Computed values

Q: What does r2SCAN give for perovskite-type HoRh₃B?
A: The reflectance at 450 nm is 63 %, the reflectance at 550 nm is 53 %, the reflectance at 633 nm is 54 % and the reflectance at 650 nm is 54 %.

Task: estimate the r2SCAN result for tetragonal Y-Co-Sn compound Y₅Co₂Sn (space group I4/mcm, #140).
Answer: formation energy from the elements -0.31 eV atom⁻¹

Task: estimate the r2SCAN+rVV10 result for monoclinic strontium cadmium tin chloride (Sr₂CdSnCl₈) (space group P2/m, #10).
Answer: number of electrons in occupied 4d states per Cd atom 10, centroid of the occupied Cd 4d PDOS (E_VBM = 0) -7.53 eV, number of electrons in occupied 5s states per Sn atom 2.0, centroid of the occupied Sn 5s PDOS (E_VBM = 0) -4.37 eV, number of electrons in occupied 5p states per Sn atom 1.3 and number of electrons in occupied 3p states per Cl atom 5.7

Q: What does r2SCAN+rVV10 give for triclinic C₆H₁₂CoN₈O₈ (space group P1̄, #2)?
A: The distance to the convex hull is 386 meV atom⁻¹, the atomisation energy per atom is 4.36 eV atom⁻¹ and the mass density is 1.84 g/cm3.